First-principles data

1. otherwise clean GaAs(001)-β2(2×4), reaction AsH3(g) + Cl* → AsH2* + HCl(g) (exchange with a surface group; the molecule's H atom bonds to the surface group's Cl atom, and the rest of the molecule stays on the surface) at a surface Ga atom at the trench's edge, a neighbouring As bears H, 2.55 nm² cell: r²SCAN+rVV10 (remark: not checked against measurements) activation barrier (from the adsorbed state) 1.90 eV, transition-state energy (relative to the separated reactants) 1.16 eV, reverse barrier (from the adsorbed products) 1.08 eV
2. OH-terminated α-cristobalite SiO₂(101) with 4.9 single Si-OH groups per nm², band of the Si-O stretch of O bonded to Mo and Si (mixed with the Mo-O stretch of O bonded to Mo and Si; one mode per cell) at the reacting site after the step O-MoCl4* + NH3 → O-MoCl3(NH2)* + HCl (earlier: MoCl5 binds at O-H and loses Cl as HCl), slab model with a cell area of 1.6 nm²: PBEsol (remark: the product may have lower forms) mean length of the stretching bonds 1.670 Å
3. amorphous In-Ga oxide (In:Ga = 2:1), O atom (bonded to 2 In and 1 Ga; 3.83 Å from the defect) at an O vacancy (charge +2; the missing O was bonded to 2 In and 1 Ga; nearest metals Ga at 2.1 Å, In at 2.3 Å, In at 2.4 Å, In at 3.4 Å and In at 3.6 Å): r2SCAN (remark: such values missed their lab check; a learned potential made the glass) quadrupole coupling C_Q of ¹⁷O 4.46 MHz, field-gradient asymmetry η 0.41
4. HfSSe (S-Hf-Se from the top) on ZrS₂ in the AbC BcA stacking, stacking listed bottom to top, anions in uppercase, layers strained to a common in-plane lattice constant: rev-vdW-DF2 (remark: not checked against measurements) valence band maximum relative to the vacuum above -5.880 eV, conduction band minimum relative to the vacuum above -5.448 eV